{"compound": "stibnite antimony trisulfide", "system": "W_Sb, Wyckoff position 4c, coordinated by 5 S at an average distance of 2.70 Å", "method": "DD-RSH-CAM", "d_min(W–S), q = +3 [angstrom]": 2.24, "W displacement from the ideal lattice site, charge state +3 [angstrom]": 0.30, "d_min(W–S), q = +2 [angstrom]": 2.34, "W displacement from the ideal lattice site, charge state +2 [angstrom]": 0.31, "d_min(W–S), q = +1 [angstrom]": 2.38, "W displacement from the ideal lattice site, charge state +1 [angstrom]": 0.25}